DFT results

According to MACE-MPA-0 (machine-learned potential), triclinic ordered RbSbS0.5Se1.5 [P1, #1] has a compression modulus of 12 GPa. According to PET-MAD-S 1.6 (machine-learned potential), cubic TaW2 [Fd-3m, #227] has a compression modulus of 251 GPa. According to PET-OMat-S (machine-learned potential), Mo7Ni [Im-3m] has a compression modulus of 236 GPa. At the MACE-MPA-0 (machine-learned potential) level, orthorhombic Mo3Pt4Co [Cmm2, #35] (at the lattice parameters of Mo3Ru4Co) shows a compression modulus of 357 GPa. According to SevenNet-l3i5 (machine-learned potential), Sr2UMnO6 [Fm-3m] has a compression modulus of 101 GPa. According to GFN1-xTB (tight binding), cubic TiIr7 [Fm-3m, #225] has a compression modulus of 192 GPa. At the PET-OMat-S (machine-learned potential) level, Ti4CrPt3 [P4/mmm] shows a compression modulus of 175 GPa. According to MACE-MPA-0 (machine-learned potential), trigonal HfMo3Cr2N6 [P3m1, #156] has a compression modulus of 331 GPa. At the MACE-MPA-0 (machine-learned potential) level, cubic CrFe3Te4 [P-43m, #215] shows a compression modulus of 10 GPa. According to MACE-MPA-0 (machine-learned potential), tetragonal GdZn2SiGe [P4/nmm, #129] has a compression modulus of 79 GPa. According to r2SCAN, antiperovskite Ca3SnO has a compression modulus of 61 GPa. At the r2SCAN level, rhombohedral Al3SbO7 [R3m, #160] (at the lattice parameters of Al3PO7) shows a compression modulus of 200 GPa. At the SevenNet-0 (machine-learned potential) level, monoclinic AgSeO3 [P21/m, #11] (at the lattice parameters of AgTeO3) shows a compression modulus of 32 GPa. At the r2SCAN level, tetragonal Au8Ge [I4/mmm, #139] shows a compression modulus of 139 GPa. At the SevenNet-l3i5+D3(BJ) (machine-learned potential) level, monoclinic LaLuCl2Br4 [C2, #5] shows a compression modulus of 10 GPa. At the r2SCAN level, BaScGeF [P4/nmm] (on the lattice of BaScSiF) shows a compression modulus of 45 GPa. At the PBEsol level, orthorhombic TiTaIrRu5 [Pmm2, #25] shows a compression modulus of 297 GPa. According to PET-MAD-S 1.6 (machine-learned potential), TaNbWMo [Imm2] has a compression modulus of 166 GPa. According to PET-OMat-S (machine-learned potential), monoclinic MnFe2Ni8 [C2/m, #12] has a compression modulus of 174 GPa. According to PET-OMAD-S (machine-learned potential), Nb3WO6 [R3] has a compression modulus of 248 GPa. According to PET-OMat-S (machine-learned potential), orthorhombic ScPd2Sb [Immm, #71] has a compression modulus of 115 GPa. At the SevenNet-0 (machine-learned potential) level, trigonal SrIrAlO6 [P-31c, #163] shows a compression modulus of 81 GPa. At the r2SCAN level, tetragonal V2Fe [I4/mmm, #139] (remark: doubtful) shows a compression modulus of 170 GPa. At the SevenNet-l3i5+D3(BJ) (machine-learned potential) level, trigonal ordered Mg0.5Cd0.5BeTe2 [P3m1, #156] shows a compression modulus of 40 GPa.